compound	symmetry	system	theory	remark	result
Al₈Co₇Ti	Fd-3m	two widely spaced dopants	DFT-PBEsol	-	D(E) averaged from about 0.4 eV below to about 0.4 eV above E_F 0.636 states/eV per atom; spin polarisation near the Fermi level 24.24 %; net spin magnetization integrated over the cell 4.033 Bohr magnetons; maximum spin magnetic moment on a single atom 0.676 Bohr magnetons; pair binding energy (negative = bound) 0.450 eV
In₂CuPd₃	P4/mmm	-	r2SCAN+SOC	-	D(E) averaged from about 0.2 eV below to about 0.2 eV above E_F 0.366 states/eV per atom
(100)-oriented BiRhSr surface	P2₁/m	10.9 Å thick	DFT (r2SCAN)	-	surface formation energy 0.52 J/m²
Ga₄SrO₇	C2/c	scandium replacing gallium (site 2 of 2), sublattice concentration 1/8	MACE-MPA-0+D3(BJ) (machine-learned potential)	-	substitution energy -3.29 eV
Zn₂AuTi	-	(110)-oriented slab, ~9 Å thick, outermost Zn replaced by Cd	DFT (r2SCAN)	-	work function Φ 4.51 eV
(001)-oriented Ni₃Pd₄TiGe₄ surface	P-42m	19.2 Å thick	HISS	doubtful	work function Φ 4.64 eV
(110)-oriented ordered Mg₀.₂₅Zn₀.₇₅O surface	Cmcm	11.0 Å thick	vdW-DF2	doubtful: it includes the strain energy of another functional's geometry	surface formation energy 0.97 J/m²
Ti2NbB4	Immm	(010) surface, 8.1 Å film	DFT-PBEsol	-	surface formation energy 4.00 J/m²
(11-20)-oriented BiCo₂O₆ surface	P-31m	9.7 Å thick	hybrid DFT (HSE06)	doubtful	theoretical energy band gap 0.40 eV
(11-20)-oriented Sn₆MgBa₂ surface	P-3m1	10.4 Å thick	r2SCAN+D3(BJ)-ATM	-	work function Φ 3.95 eV
stannite CCdTS	I-42m	palladium replacing copper, sublattice concentration 1/8	DFT-PBEsol	-	substitution energy 0.83 eV
SnGa₄AlLa₃O₁₄	P3	-	MACE-MPA-0 (machine-learned potential)	-	volume 13.6 A^3/atom
6H-FeBaO₃	-	germanium replacing iron (site 1 of 2), sublattice concentration 1/6	MS1	-	D(E) averaged from about 0.4 eV below to about 0.4 eV above E_F 0.205 states/eV per atom; spin polarisation near the Fermi level -75.08 %; net spin magnetization integrated over the cell 14 Bohr magnetons; maximum spin magnetic moment on a single atom 3.897 Bohr magnetons
Hf2ZrTi2S10	C2/m	-	r2SCAN+D3(BJ)	-	ΔH_f -1.75 eV/atom
Mg3Y3CuSi2	P-62m	(10-10) surface, 6.2 Å film	DFT (r2SCAN)	-	D(E) averaged from about 0.2 eV below to about 0.2 eV above E_F 0.539 states/eV per atom
MoN	Pm-3m	O substituting for N, 1 in 12	DFT (r2SCAN)	-	unit-cell edge length a 4.094 Å; mean distance between the dopant and its 4 nearest neighbours 2.114 Å; relative change in volume per atom 0.056 %
ScSrAs	I4/mmm	-	MACE-MPA-0 (machine-learned potential)	-	ΔH_f -0.91 eV/atom
BaSc4Al5	P4/mmm	(101) surface, 13.6 Å film	hybrid DFT (HSE06)	-	theoretical energy band gap 0.00 eV
GaAl5	P-6m2	(11-20) surface, 5.7 Å film	DFT (r2SCAN)	-	surface formation energy 0.88 J/m²
(110)-oriented AuPd₈Fe₂ surface	C2/m	11.2 Å thick	hybrid DFT (HSE06)	-	work function Φ 4.52 eV
ordered Na₀.₅Li₀.₅O	Cmmm	-	DFT (r2SCAN)	doubtful: the cell and its end members may not have kept one structure	enthalpy of mixing ΔH_mix from the P42/mnm end members LiO and NaO 21.04 meV atom⁻¹
Cr₂Nb₂V₂Ti	C2/m	-	DFT (LDA)	doubtful: it includes the strain energy of another functional's geometry	ΔH_f 0.07 eV/atom
SnHgCu₂Se₂Te₂	Fmm2	neutral copper vacancy, calculated in a cell of 32 atoms	DFT (r2SCAN)	-	D(E) averaged from about 0.4 eV below to about 0.4 eV above E_F 0.332 states/eV per atom
VB	Pnma	-	hybrid DFT (HSE06)	-	θ_D from the mean sound velocity 1067 K
SbVS4	C2/m	sheet, 2 layers	r2SCAN+D3(BJ)	-	average nearest-neighbour interatomic distance 2.448 Å; z_max − z_min of the atomic positions 8.671 Å; average spacing between neighboring layers 5.779 Å
(100)-oriented AlZnNO surface	Pca2₁	13.7 Å thick	LDA+U	-	theoretical energy band gap 1.76 eV
Pt₂Nb₃Ti₄	-	(10-10)-oriented slab, thickness t ≈ 8 Å (ordered-cell indices), Pd substitution at the outermost Pt sites	hybrid DFT (HSE06)	doubtful: this k-mesh is coarse for a metal	work function Φ 3.80 eV
MgSiO3 post-perovskite	Cmcm	Se substituting for Mg, 25% Se	hybrid DFT (HSE06)	-	unit-cell edge length a 2.761 Å; cell parameter along the b axis 10.21 Å; c-axis lattice parameter 6.671 Å; mean distance between the dopant and its 8 nearest neighbours 2.433 Å; relative change in volume per atom 11.90 %
Ir₃Cr	Pm-3m	-	DFT-PBEsol	-	net magnetization 0.30 μ_B/atom
TiZrN	Pmmn	-	HISS	-	incompressibility 176 GPa
CdZn7O8	P3m1	neutral O vacancy (site 1 of 8), 48-atom cell, from the pure elements	hybrid DFT (HSE06)	doubtful: it includes the strain energy of another functional's geometry	E_f 4.04 eV
PtMn₃S₈	R-3m	two-dimensional structure, 1L nanosheet	rVV10	doubtful: the gap is so narrow that the bands may be inverted	m_e* 0.31 m_0